Calculated properties

The reaction O-H* + Hf(NO3)4 → O-Hf(NO3)3* + HNO3 at a full inhibitor layer of (dimethylamino)trimethylsilane (bound by SiMe3(NMe2) + H* → SiC3H9* + C2H7N; 2.5 per nm²), less one molecule per cell, on OH-terminated amorphous HfO2 (6.7 OH nm⁻²) (10 Pa gas pressure, 1.19 nm² cell) was studied in transition-state theory on ωB97M-V//r2SCAN+rVV10 (remark: not checked against measurements; from a constrained structure, not a true saddle; one patch of a glass that a learned potential made; the true top may be higher; with estimated vibrations), where its log10 of the net rate per site in s⁻¹, ignoring competing reactions (150 °C) equals -5.1, its log10 of the net rate per site in s⁻¹, ignoring competing reactions (250 °C) equals -1.5 and its log10 of the net rate per site in s⁻¹, ignoring competing reactions (350 °C) equals 1.0.